DFT results

O vacancy near the amorphous Al2O3/amorphous InGaZnO4 interface, 6.4 Å into the amorphous InGaZnO4 from interface 1, total charge +2, reaction: H in the O vacancy + H on a nearby anion → the vacancy + H2 by HISS + transition-state theory with a kT/h prefactor (remark: one path at one site in one model; may include a change elsewhere in the stack; not checked against measurements) => log10 of the zero-point-corrected forward rate per second (at 125 °C) 6.3, log10 of the zero-point-corrected forward rate per second (at 400 °C) 9.2, log10 of the zero-point-corrected reverse rate per second (at 125 °C) 7.6, log10 of the zero-point-corrected reverse rate per second (at 400 °C) 10.0
a Ga dangling bond (backed by two As and one O) near the interface of Al2O3 on Ga-terminated GaAs(001), 0.8 Å into the GaAs from interface 1, the upper cation-terminated (001) face of GaAs against Al2O3, total charge 0, reaction: Ga• + H2 → Ga-H + H by HISS + transition-state theory with a kT/h prefactor (remark: one path at one site in one model; the released atom ends up bonded, not free; not checked against measurements) => log10 of the zero-point-corrected forward rate per second (at 125 °C) 4.6, log10 of the zero-point-corrected forward rate per second (at 400 °C) 8.2, log10 of the zero-point-corrected reverse rate per second (at 125 °C) 0.6, log10 of the zero-point-corrected reverse rate per second (at 400 °C) 5.9
Ge dangling bond back-bonded to three Ge atoms near the GeO2/Ge(001) interface, 1.5 Å into the Ge from interface 2, total charge +1, reaction: Ge-H + H in a bond of the channel → bare Ge + H2 by HISS + transition-state theory with a kT/h prefactor (remark: one path at one site in one model; an end point may not be fully relaxed; more than one step, with one saddle converged; not checked against measurements) => log10 of the zero-point-corrected forward rate per second (at 125 °C) 1.5, log10 of the zero-point-corrected forward rate per second (at 400 °C) 6.4
•Ga≡N3 defect near the Al2O3/Al0.25Ga0.75N(0001) interface, 0.9 Å into the Al0.25Ga0.75N from interface 1, the Ga face, (0001), of Al0.25Ga0.75N against Al2O3, total charge 0, reaction: Ga• + HF → Ga-F + H by HISS + transition-state theory with a kT/h prefactor (remark: one path at one site in one model; the released atom ends up bonded, not free; the reactants have a lower arrangement; not checked against measurements) => log10 of the zero-point-corrected forward rate per second (at 125 °C) 4.2, log10 of the zero-point-corrected forward rate per second (at 400 °C) 8.0
O vacancy near the amorphous HfO2/amorphous Al2O3 interface, 0.9 Å into the amorphous HfO2 from interface 1, total charge +2, reaction: H in the O vacancy + H on a nearby anion → the vacancy + H2 by HISS + transition-state theory with a kT/h prefactor (remark: one path at one site in one model; may include a change elsewhere in the stack; not checked against measurements) => log10 of the zero-point-corrected forward rate per second (at 125 °C) -3.4, log10 of the zero-point-corrected forward rate per second (at 400 °C) 3.5
near-interface Si dangling-bond defect backed by one Si and two O in SiO2 on Si(110), 1.4 Å into the amorphous SiO2 from interface 1, total charge 0, reaction: Si-H + H2O → Si-OH + H2 by r2SCAN+rVV10 + transition-state theory with a kT/h prefactor (remark: one path at one site in one model; not checked against measurements) => log10 of the zero-point-corrected forward rate per second (at 125 °C) -5.9, log10 of the zero-point-corrected forward rate per second (at 400 °C) 2.0
O vacancy near the amorphous Al2O3/amorphous InGa3Zn2O8 interface, 0.7 Å into the amorphous Al2O3 from interface 1, total charge 0, reaction: the O vacancy + H2 → 2 H on its cations by r2SCAN+rVV10 + transition-state theory with a kT/h prefactor (remark: one path at one site in one model; the reactants have a lower arrangement; not checked against measurements) => log10 of the zero-point-corrected forward rate per second (at 125 °C) 9.5, log10 of the zero-point-corrected forward rate per second (at 400 °C) 11.1
near-interfacial Si DB (back bonds to 2 O and 1 Si) in the SiO2/Si0.75Ge0.25(110) structure with Si0.75Ge0.25 constrained in-plane to the Si lattice, 1.4 Å into the amorphous SiO2 from interface 1, total charge 0, reaction: Si-H + H2O → Si-OH + H2 by r2SCAN+rVV10 + transition-state theory with a kT/h prefactor (remark: one path at one site in one model; not checked against measurements) => log10 of the zero-point-corrected forward rate per second (at 125 °C) -5.9, log10 of the zero-point-corrected forward rate per second (at 400 °C) 2.0
O vacancy near the amorphous Al2O3/amorphous InGaZn4O7 interface, 6.7 Å into the amorphous InGaZn4O7 from interface 2, total charge 0, reaction: the O vacancy + H2 → 2 H on its cations by HSE06 + transition-state theory with a kT/h prefactor (remark: one path at one site in one model; not checked against measurements) => log10 of the zero-point-corrected forward rate per second (at 125 °C) 4.3, log10 of the zero-point-corrected forward rate per second (at 400 °C) 8.1
Si dangling bond backed by two C and one N near the nitrided SiO$_{2}$/4H-SiC(11$\bar{2}$0) interface, 0.6 Å into the 4H-SiC from interface 2, total charge 0, reaction: Si-H → H in one of that atom's back bonds by HISS + transition-state theory with a kT/h prefactor (remark: one path at one site in one model; the same calculation in HSE06 missed its lab check) => log10 of the zero-point-corrected forward rate per second (at 125 °C) -29.6, log10 of the zero-point-corrected forward rate per second (at 400 °C) -12.0, log10 of the zero-point-corrected reverse rate per second (at 125 °C) 7.2, log10 of the zero-point-corrected reverse rate per second (at 400 °C) 9.7
O vacancy near the interface of amorphous Al2O3 on cubic bixbyite In2O3(001), 2.4 Å into the bixbyite In2O3 from interface 1, total charge +1, reaction: H in the O vacancy → the vacancy + H on a nearby anion by HISS + transition-state theory with a kT/h prefactor (remark: one path at one site in one model; not checked against measurements) => log10 of the zero-point-corrected forward rate per second (at 125 °C) -11.9, log10 of the zero-point-corrected forward rate per second (at 400 °C) -1.5
a Si dangling bond (backed by two Si and one O) near the interface of HfO2/SiO2 on Si(001), 0.6 Å into the Si from interface 1, the upper (001) face of Si against SiO2, total charge 0, reaction: Si• + H2O → Si-OH + H by LC-ωPBE + transition-state theory with a kT/h prefactor (remark: one path at one site in one model; the molecule starts bonded to another atom; the released atom ends up bonded, not free; an end point may not be fully relaxed; not checked against measurements) => log10 of the zero-point-corrected forward rate per second (at 125 °C) -14.1, log10 of the zero-point-corrected forward rate per second (at 400 °C) -2.8
O vacancy near the amorphous HfO2/amorphous SiO2 interface, 5.5 Å into the amorphous HfO2 from interface 1, total charge +1, reaction: H in the O vacancy → the vacancy + H on a nearby anion by HSE06 + transition-state theory with a kT/h prefactor (remark: one path at one site in one model; not checked against measurements) => log10 of the zero-point-corrected forward rate per second (at 125 °C) -22.4, log10 of the zero-point-corrected forward rate per second (at 400 °C) -7.7
O vacancy near the amorphous HfO2/amorphous InGaZn4O7 interface, 2.9 Å into the amorphous InGaZn4O7 from interface 2, total charge +2, reaction: H in the O vacancy + H on a nearby anion → the vacancy + H2 by r2SCAN + transition-state theory with a kT/h prefactor (remark: one path at one site in one model; the reactants have a lower arrangement; not checked against measurements) => log10 of the zero-point-corrected forward rate per second (at 125 °C) 5.7, log10 of the zero-point-corrected forward rate per second (at 400 °C) 8.9
vacant O site near the boundary between SiO2 and GaN(1-100), 0.7 Å into the amorphous SiO2 from interface 1, total charge +1, reaction: H in the O vacancy → the vacancy + H on a nearby anion by HISS + transition-state theory with a kT/h prefactor (remark: one path at one site in one model; not checked against measurements) => log10 of the zero-point-corrected forward rate per second (at 125 °C) -7.0, log10 of the zero-point-corrected forward rate per second (at 400 °C) 1.4, log10 of the zero-point-corrected reverse rate per second (at 125 °C) 7.9, log10 of the zero-point-corrected reverse rate per second (at 400 °C) 10.2
regular Hf-O bond near the a-HfO2/a-In3GaZn2O8 interface, 1.7 Å into the amorphous HfO2 from interface 2, total charge 0, reaction: Hf-O + H2 → Hf-H + H-O by HISS + transition-state theory with a kT/h prefactor (remark: one path at one site in one model; not checked against measurements) => log10 of the zero-point-corrected forward rate per second (at 125 °C) -3.4, log10 of the zero-point-corrected forward rate per second (at 400 °C) 3.5, log10 of the zero-point-corrected reverse rate per second (at 125 °C) 5.8, log10 of the zero-point-corrected reverse rate per second (at 400 °C) 9.0
regular Si-O bond near the interface of HfO2/SiO2 on Si0.75Ge0.25(001) strained to Si, 0.5 Å into the amorphous SiO2 from interface 1, the upper (001) face of Si0.75Ge0.25 against SiO2, total charge 0, reaction: Si-O + H2O → Si-OH + H-O by r2SCAN + transition-state theory with a kT/h prefactor (remark: one path at one site in one model; not checked against measurements) => log10 of the zero-point-corrected forward rate per second (at 125 °C) -19.5, log10 of the zero-point-corrected forward rate per second (at 400 °C) -6.1
dangling bond on a germanium atom with two Ge and one O nearest neighbors, in the vicinity of the SiO2/Ge(001) interface, 0.6 Å into the Ge from interface 1, total charge 0, reaction: Ge• + H2 → Ge-H + H by RPBE + transition-state theory with a kT/h prefactor (remark: one path at one site in one model; the released atom ends up bonded, not free; not checked against measurements) => log10 of the zero-point-corrected forward rate per second (at 125 °C) 4.7, log10 of the zero-point-corrected forward rate per second (at 400 °C) 8.3
a regular Hf-O bond near the interface of amorphous HfO2 on amorphous In2O3, 2.0 Å into the amorphous HfO2 from interface 1, total charge 0, reaction: among the atoms of Hf-O + HF, a step that breaks O-H and forms O-H by HISS + transition-state theory with a kT/h prefactor (remark: one path at one site in one model; a more direct path may be much lower; an end point may not be fully relaxed; more than one step, with one saddle converged; not checked against measurements) => log10 of the zero-point-corrected forward rate per second (at 125 °C) 4.9, log10 of the zero-point-corrected forward rate per second (at 400 °C) 8.4
regular Ga-O bond near the interface of amorphous SiO2 on β-Ga2O3(010), 1.5 Å into the β-Ga2O3 from interface 1, total charge 0, reaction: Ga-O + H2 → Ga-H + H-O by RPBE + transition-state theory with a kT/h prefactor (remark: one path at one site in one model; not checked against measurements) => log10 of the zero-point-corrected forward rate per second (at 125 °C) -2.0, log10 of the zero-point-corrected forward rate per second (at 400 °C) 4.3, log10 of the zero-point-corrected reverse rate per second (at 125 °C) 2.7, log10 of the zero-point-corrected reverse rate per second (at 400 °C) 7.1
N dangling bond (backed by three Ga) near the interface of SiO2 on the polar faces of Al0.25Ga0.75N, 0.9 Å into the Al0.25Ga0.75N from interface 2, the N face, (000-1), of Al0.25Ga0.75N against SiO2, total charge 0, reaction: N• + H2 → N-H + H by r2SCAN+rVV10 + transition-state theory with a kT/h prefactor (remark: one path at one site in one model; a route with other bond changes is lower; a higher saddle may be missing; not checked against measurements) => log10 of the zero-point-corrected forward rate per second (at 125 °C) -2.0, log10 of the zero-point-corrected forward rate per second (at 400 °C) 4.3, log10 of the zero-point-corrected reverse rate per second (at 125 °C) -6.1, log10 of the zero-point-corrected reverse rate per second (at 400 °C) 1.9
regular Zn-O bond near the a-SiO2/a-InGaZnO4 interface, 0.6 Å into the amorphous SiO2 from interface 1, total charge 0, reaction: Zn-O + HCl → Zn-Cl + H-O by r2SCAN + transition-state theory with a kT/h prefactor (remark: one path at one site in one model; not checked against measurements) => log10 of the zero-point-corrected forward rate per second (at 125 °C) -20.3, log10 of the zero-point-corrected forward rate per second (at 400 °C) -6.5, log10 of the zero-point-corrected reverse rate per second (at 125 °C) 8.8, log10 of the zero-point-corrected reverse rate per second (at 400 °C) 10.7
AsGaIn≡As• centre near the interface of Al2O3 on As-terminated In0.5Ga0.5As(001), 1.3 Å into the In0.5Ga0.5As from interface 1, the upper As-terminated (001) face of In0.5Ga0.5As against Al2O3, total charge 0, reaction: As• + H2 → As-H + H by HISS + transition-state theory with a kT/h prefactor (remark: one path at one site in one model; the dangling bond's spin starts on another atom; the released atom ends up bonded, not free; the reactants have a lower arrangement; not checked against measurements) => log10 of the zero-point-corrected forward rate per second (at 125 °C) -0.2, log10 of the zero-point-corrected forward rate per second (at 400 °C) 5.4
regular Si-O bond near the interface of orthorhombic Hf0.5Zr0.5O2(100) on amorphous SiO2, 0.6 Å into the amorphous SiO2 from interface 1, total charge 0, reaction: among the atoms of Si-O + H2O, a step that breaks Hf-O, Hf-O and O-H and forms Hf-O and O-H by RPBE + transition-state theory with a kT/h prefactor (remark: one path at one site in one model; a more direct path may be much lower; not checked against measurements) => log10 of the zero-point-corrected forward rate per second (at 125 °C) -10.9, log10 of the zero-point-corrected forward rate per second (at 400 °C) -0.9, log10 of the zero-point-corrected reverse rate per second (at 125 °C) 8.4, log10 of the zero-point-corrected reverse rate per second (at 400 °C) 10.5
O vacancy near the amorphous HfO2/amorphous InGaZnO4 interface, 2.6 Å into the amorphous InGaZnO4 from interface 2, total charge 0, reaction: the O vacancy + H2 → 2 H on its cations by HISS + transition-state theory with a kT/h prefactor (remark: one path at one site in one model; not checked against measurements) => log10 of the zero-point-corrected forward rate per second (at 125 °C) 6.6, log10 of the zero-point-corrected forward rate per second (at 400 °C) 9.4, log10 of the zero-point-corrected reverse rate per second (at 125 °C) -3.8, log10 of the zero-point-corrected reverse rate per second (at 400 °C) 3.3
O vacancy near the interface of Hf0.5Zr0.5O2/SiO2 on the (001) surface of Si, 0.1 Å into the amorphous SiO2 from interface 2, the first interface of SiO2 with Hf0.5Zr0.5O2, total charge 0, reaction: the O vacancy + H2 → 2 H on its cations by r2SCAN+rVV10 + transition-state theory with a kT/h prefactor (remark: one path at one site in one model; not checked against measurements) => log10 of the zero-point-corrected forward rate per second (at 125 °C) 9.5, log10 of the zero-point-corrected forward rate per second (at 400 °C) 11.1, log10 of the zero-point-corrected reverse rate per second (at 125 °C) -17.9, log10 of the zero-point-corrected reverse rate per second (at 400 °C) -5.1
N dangling bond bonded to two Si, close to the interface of Si3N4 on (001) Si, 0.5 Å into the amorphous Si3N4 from interface 2, total charge 0, reaction: N• + H2 → N-H + H by RPBE + transition-state theory with a kT/h prefactor (remark: one path at one site in one model; the released atom ends up bonded, not free; a carrier stays in the bands, so the reacting atoms have another charge; not checked against measurements) => log10 of the zero-point-corrected forward rate per second (at 125 °C) 10.2, log10 of the zero-point-corrected forward rate per second (at 400 °C) 11.6, log10 of the zero-point-corrected reverse rate per second (at 125 °C) -3.6, log10 of the zero-point-corrected reverse rate per second (at 400 °C) 3.4
normal Si-Si bond near the interface between Si(001) and Si4O5N2, 0.1 Å into the amorphous Si4O5N2 from interface 2, total charge 0, reaction: Si-Si + HF → Si-F + H-Si by r2SCAN+rVV10 + transition-state theory with a kT/h prefactor (remark: one path at one site in one model; the reactants have a lower arrangement; not checked against measurements) => log10 of the zero-point-corrected forward rate per second (at 125 °C) -3.1, log10 of the zero-point-corrected forward rate per second (at 400 °C) 3.7
regular Al-O bond near the a-ZrO2/a-Al2O3 interface, 1.0 Å into the amorphous Al2O3 from interface 1, total charge 0, reaction: Al-O + H2 → Al-H + H-O by r2SCAN+rVV10 + transition-state theory with a kT/h prefactor (remark: one path at one site in one model; not checked against measurements) => log10 of the zero-point-corrected forward rate per second (at 125 °C) 9.2, log10 of the zero-point-corrected forward rate per second (at 400 °C) 10.9, log10 of the zero-point-corrected reverse rate per second (at 125 °C) 10.0, log10 of the zero-point-corrected reverse rate per second (at 400 °C) 11.4
Si dangling bond back-bonded to three Si atoms near the HfO2/Si(001) interface, 0.7 Å into the Si from interface 2, the lower (001) face of Si against HfO2, total charge +1, reaction: Si-H → bare Si + H in a nearby bond by HSE06 + transition-state theory with a kT/h prefactor (remark: one path at one site in one model; a carrier stays in the bands, so the reacting atoms have another charge; this method missed its lab check) => log10 of the zero-point-corrected forward rate per second (at 125 °C) -11.0, log10 of the zero-point-corrected forward rate per second (at 400 °C) -1.0
silicon dangling bond back-bonded to three nitrogen atoms near the interface of Si3N4 on polar GaN faces, 5.1 Å into the amorphous Si3N4 from interface 2, the N face, (000-1), of GaN against Si3N4, total charge 0, reaction: Si-H + HF → Si-F + H2 by r2SCAN+rVV10 + transition-state theory with a kT/h prefactor (remark: one path at one site in one model; not checked against measurements) => log10 of the zero-point-corrected forward rate per second (at 125 °C) -6.9, log10 of the zero-point-corrected forward rate per second (at 400 °C) 1.4, log10 of the zero-point-corrected reverse rate per second (at 125 °C) 5.5, log10 of the zero-point-corrected reverse rate per second (at 400 °C) 8.7
regular Si-O bond near the interface of SiO2 on Si0.5Ge0.5(001) strained to Si, 0.6 Å into the Si0.5Ge0.5 from interface 1, total charge 0, reaction: Si-O + H2 → Si-H + H-O by r2SCAN+rVV10 + transition-state theory with a kT/h prefactor (remark: one path at one site in one model; the reactants have a lower arrangement; not checked against measurements) => log10 of the zero-point-corrected forward rate per second (at 125 °C) -16.5, log10 of the zero-point-corrected forward rate per second (at 400 °C) -4.2